- oxygen-deficient ferroelectric o-phase ZrO2 (Pca2_1), uncompensated, O-site vacancy fraction 3.12%, film normal (001), +2% biaxial strain, Zr32O62 supercell, collective polarization reversal through Pbcm (No. 57), oxygen crossing the cation planes: LDA (remark: the same calculation in r2SCAN+rVV10 missed its lab check; real films switch at far lower fields) intrinsic coercive field from the maximum slope of the switching path, forward 10.5 MV/cm, intrinsic coercive field from the maximum slope of the switching path, backward 10.4 MV/cm